With r2SCAN+rVV10, we obtain for the band of the symmetric Hf-Cl stretch of Cl bonded to Hf (one mode per cell) at the reacting site after the step Si-H* + HfCl4 → Si-HfCl3* + HCl on hydrogen-terminated silicon (100)-(2×1) with one hydrogen atom at each end of every dimer (1.2 nm² cell) (remark: the product may have lower forms) a mean internuclear distance r of the bonds taking part in the stretch of 2.304 Å and a bond-parallel Cartesian force constant k$_∥$ between the two bonded atoms of 16.1 eV/Å². With rev-vdW-DF2, we obtain for the band of the C-C stretch of CH bonded to two C and Hf (mixed with the bend of CH bonded to two C and Hf; the highest in wavenumber of 3 such; 2 modes per cell) at the reacting site after the step O-H* + Hf(MeCp)2Me(OMe) → O-Hf(MeCp)2(OMe)* + CH4 on OH-terminated α-cristobalite SiO$_2$(101) with 4.9 single Si-OH groups per nm² (1.6 nm² cell) (remark: the product may have lower forms) a mean internuclear distance r of the bonds taking part in the stretch of 1.421 Å. Calculations on the band of the N-H stretch of weakly hydrogen-bonded NH bonded to two Si (one mode per cell) at the reacting site before the step N-H* + SiMe2(NMe2)2 → N-SiMe2(NMe2)* + HNMe2 on β-Si$_3$N$_4$(0001) with surface densities of 6.0 nm⁻² for NH$_2$ and 6.0 nm⁻² for NH (1.5 nm² cell) with r2SCAN+rVV10 yield a mean internuclear distance r of the bonds taking part in the stretch of 1.021 Å, a bond-parallel Cartesian force constant k$_∥$ between the two bonded atoms of 38.1 eV/Å² and a H-bond contact distance between H and N of 2.24 Å.